When GaAl2F9 [P-3m1] is calculated with revPBE+D3(BJ) (remark: doubtful), the harmonic average of the effective mass of holes over crystal directions is 2.429 m0.
We ran DFT-PBE on GaAl2B2N5 [R3m] (-3.6% strain applied along the [0001] axis) and found that its strain energy is 21.35 meV per atom and its uniaxial stress (+ tensile, − compressive) is -20.80 GPa.
When Cd3Mg3SSe5 [P3m1] is calculated with PET-OMAD-S (machine-learned potential), the K0 is 50 GPa.
We ran DFT-PBEsol on ZnSnPSb [Pmm2] and found that its volume is 27.0 A^3/atom.
When a sheet of WMo2S6 is calculated with DFT-PBEsol, the E_vac − E_VBM is 5.89 eV.
When unstrained ZnTe (F-43m) is measured, the band gap is 2.26 eV (298 K). When ZnTe (biaxially strained by +2.25% in the (001) plane, cell otherwise fixed) is calculated with GW (G0W0 from PBE), the calculated energy gap is 1.95 eV.
When FeAu7 [Fm-3m] is calculated with PET-OMat-S (machine-learned potential) (remark: not the ground state), the longitudinal acoustic velocity (polycrystalline average) is 3.007 km s⁻¹, the isotropic aggregate VS is 0.902 km s⁻¹ and the elastic-constant Debye temperature TD is 118.1 K.
We ran PBE+D3(BJ) on TaMoS2Te2 [P3m1] (3 GPa) and found that its change in cell volume is -4.831 %.
When ordered Sn0.25Si0.75C [P-43m] (-0.5% strain applied along the [111] axis) is calculated with DFT-PBE, the volume is 11.8 A^3/atom.
We ran DFT-PBEsol on Li2PbNP [P4/mmm] and found that its density of states within about 0.2 eV of the Fermi energy is 0.522 states/eV per atom.
We ran HSE06@PBE on CsCaI2Br [Pmmm] (-1% biaxial strain in the (001) plane) and found that its calculated energy gap is 4.84 eV.
We ran LAK on MnFe2Ge [Fm-3m] (remark: not the ground state) and found that its calculated energy gap is 0.00 eV.
We ran AM05+SOC on zinc-blende Sn0.5Ge0.5 (remark: doubtful) and found that its density of states within about 0.2 eV of the Fermi energy is 0.058 states/eV per atom.
We ran revPBE+D3(BJ) on ordered CsO3I0.5Br0.5 [Cm] (biaxially strained by -3% in the (001) plane, cell otherwise fixed) and found that its calculated minimum direct energy gap is 2.383 eV.
When Hf4CoIr3Sb4 [P-43m] (+3% uniaxial strain along [111], other dimensions held) is calculated with DFT-r2SCAN, the average nearest-neighbor distance is 2.680 Å, the minimum distance from Ir to its nearest neighbors is 2.716 Å and the longest Ir–neighbour distance in the first coordination sphere is 2.783 Å.
When GaAl2Br9 [P-3m1] is calculated with revPBE+D3(BJ) (remark: doubtful), the density of states within about 0.4 eV of the Fermi energy is 0.354 states/eV per atom.